| crystal | space group | system | method | remark | result | expt. |
|---|---|---|---|---|---|---|
| MoN2 (molybdenum dinitride) | P63/mmc, No. 194 | +2.4% [1-100] uniaxial strain | HLE17 | - | theoretical Eg 0.98 eV | - |
| TiP (titanium(III) phosphide) | Fm-3m, No. 225 | constrained to the AlP lattice | optB88-vdW | without LO-TO splitting | maximum zone-center phonon frequency (no LO-TO splitting) 300 cm⁻¹ | - |
| Pt2AgB | R3m, No. 160 | - | PET-OMat-S (machine-learned potential) | - | Hill shear modulus 27.41 GPa; VRH-averaged elastic modulus E 77.18 GPa; second-order elastic constant C11 154.8 GPa; second-order elastic constant C12 120.0 GPa; second-order elastic constant C13 130.8 GPa; second-order elastic constant C33 205.5 GPa | - |
| InGaSSe | C2/m, No. 12 | - | DD-r²SCANH | - | theoretical Eg 2.03 eV | - |
| Cs3RbS2 | P-4m2, No. 115 | - | optPBE-vdW | - | softest optical mode frequency at q = 0 (negative if unstable) 38.71 cm⁻¹ | - |
| Hf2Zr2S3Se5 | P3m1 | +1.5% biaxial strain in the (0001) plane | rVV10 | without LO-TO splitting | maximum zone-center phonon frequency (no LO-TO splitting) 296 cm⁻¹ | - |
| Mg5CdZn2O8 | P4/mmm, No. 123 | - | DFT (PBEsol) | without LO-TO splitting | maximum zone-center phonon frequency (no LO-TO splitting) 637 cm⁻¹ | - |
| pyrite-type cobalt ditelluride | - | - | DFT (r2SCAN) | - | density ρ 8.393 g/cm³; mean nearest-neighbor separation 2.591 Å; lattice constant a 6.288 Å; average distance from Co to its 6 nearest neighbors 2.591 Å | a = 6.318 Å (pyrite, synthesized under high pressure); CoTe2 (marcasite, Pnnm): density = 8 g/cm³ (from X-ray cell) |